We ran rev-vdW-DF2 on AlSb₂AsTe₅ (P3m1) and found that its density is 6.141 g/cm³, its mean distance to the nearest neighbour is 2.970 Å, its lattice constant a is 4.248 Å, its lattice constant c is 17.01 Å and its mean distance from the As site to its 6 nearest neighbours is 2.972 Å.

We ran rev-vdW-DF2 on SnGeTe2 (Pmn21) (at 2 GPa) and found that its density of states at the Fermi level is 0.065 states/eV per atom.